{"compound": "Ba₂Au", "space_group": "I4₁/amd", "system": "substitutional Pt impurity at the Au site (Pt_{Au}), 1 in 8", "method": "DFT-PBEsol", "DOS within ~0.4 eV of E_F [states/eV per atom]": 0.815}
{"compound": "Hf₄SnC₂Bi", "space_group": "P6̄m2", "method": "DFT-PBEsol", "remark": "doubtful", "DOS within ~0.4 eV of E_F [states/eV per atom]": 0.384}
{"compound": "MoGeO₄", "space_group": "I4₁md", "system": "neutral Mo monovacancy (V_{Mo}), 24-atom cell", "method": "r²SCAN+rVV10", "DOS within ~0.4 eV of E_F [states/eV per atom]": 0.060, "DOS spin polarization near E_F [%]": 45.68, "M_tot per cell [μB]": 2, "highest spin magnetic moment among all atomic sites [μB]": 0.615}
{"compound": "Ti₂TaRu₆Al₃", "space_group": "P3̄m1", "system": "neutral Ti on the Al site (Ti_{Al}) (site 1 of 2), 36-atom cell", "method": "DFT-HSE06", "DOS within ~0.4 eV of E_F [states/eV per atom]": 0.447}
{"compound": "SnPt₄Se₁₀", "space_group": "P3̄m1", "system": "neutral Se on the Pt site (Se_{Pt}) (site 2 of 2), 45-atom cell", "method": "HSE12s", "DOS within ~0.4 eV of E_F [states/eV per atom]": 0.085}
{"compound": "Sr₂PdNi₃Ge₄", "space_group": "C222", "system": "substitutional Al impurity at the Ge site (Al_{Ge}) (site 1 of 3), 1 in 12", "method": "DFT-PBEsol", "DOS within ~0.4 eV of E_F [states/eV per atom]": 0.603}
{"compound": "titanium trifluoride", "space_group": "Pm3̄m", "system": "substitutional Cl impurity at the F site (Cl_{F}), 1 in 24", "method": "DFT-HSE06", "DOS within ~0.4 eV of E_F [states/eV per atom]": 0.000, "M_tot per cell [μB]": 8, "highest spin magnetic moment among all atomic sites [μB]": 0.791}
{"compound": "Pd₃In₇", "space_group": "Im3̄m", "system": "substitutional Ni impurity at the Pd site (Ni_{Pd}), 1 in 12", "method": "DFT-PBEsol", "DOS within ~0.4 eV of E_F [states/eV per atom]": 0.233}
{"compound": "Nb₂TiSiC₄", "space_group": "P3m1", "system": "substitutional vanadium impurity at the Nb site (site 2 of 2), 1 in 8", "method": "DFT-HSE06", "DOS within ~0.4 eV of E_F [states/eV per atom]": 0.245}
{"compound": "CaMg₂La", "space_group": "Fm3̄m", "system": "neutral Mg monovacancy (V_{Mg}), 32-atom cell", "method": "DFT-HSE06", "DOS within ~0.4 eV of E_F [states/eV per atom]": 0.703}
{"compound": "Pt₃TeSSe₄", "space_group": "P3m1", "system": "substitutional Cl impurity at the Se site (Cl_{Se}) (site 4 of 4), 1 in 16", "method": "HSE06+D3(BJ)", "remark": "doubtful: it relaxed to a cell whose proportions differ from the given one's by over 8%", "DOS within ~0.4 eV of E_F [states/eV per atom]": 0.221}
{"compound": "Zr₄TaN₄", "space_group": "I4/m", "system": "neutral Zr monovacancy (V_{Zr}), 36-atom cell", "method": "DFT-r2SCAN", "DOS within ~0.4 eV of E_F [states/eV per atom]": 0.359}